DFT (r2SCAN) gives an O atom (bonded to 2 Ga and 1 Zn at 1.84 to 1.92 Å) in amorphous InGaZnO4 (defect-free, quenched sample 4) (remark: such values missed their lab check; a learned potential made the glass) a C_Q(¹⁷O) of 4.64 MHz and an EFG asymmetry parameter η of 0.30.